First-principles data

Task: estimate the optPBE-vdW result for Na2PtS2 (Immm) (uniaxial [010] strain of -1.6%) (remark: doubtful).
Answer: average electron effective mass 0.42 m_0